{"formula": "Fe4AlGe", "sg": "C2/m", "case": "wavelength: 633, thickness: 10", "xc": "r2SCAN", "yellowness (b*)": 2, "chroma √(a*² + b*²)": 5, "solar absorptance αs (flat surface) [%]": 40, "visible light transmission (VLT) at 10 nm film thickness [%]": 25, "width of the hyperbolic energy window [eV]": 0.00, "reflectance contrast between polarisations at 633 nm [points]": 3}
{"formula": "ZnTi3O", "sg": "Cmcm", "case": "(011) face", "xc": "r2SCAN", "vacuum work function [eV]": 3.8}